Simulation summary

Task: estimate the r2SCAN ΔSCF result for an O atom (of a hydroxyl; neighbours Zn at 1.91 Å (which has 4 O), Zn at 1.97 Å (3 O); H at 1.002 Å; 1.0 Å from the defect) at interstitial H (charge -1; as a hydroxyl; nearest metals Zn at 2.4 Å, Zn at 2.5 Å, Zn at 2.7 Å, In at 3.2 Å and Ga at 3.3 Å) in low-density a-InGaZnO4 model with ρ = 5.53 g·cm⁻³ (remark: a learned potential made the glass; it may ionize in a larger cell; metals trap two of the electrons, and in HSE06 such forms are almost never as stable as charge +1; includes a lasting rearrangement of the glass; without the cell's charged background, about 0.2 eV higher per unit of positive charge).
Answer: O 1s core-level shift (CLS) from the mean O binding energy in the pristine film 0.43 eV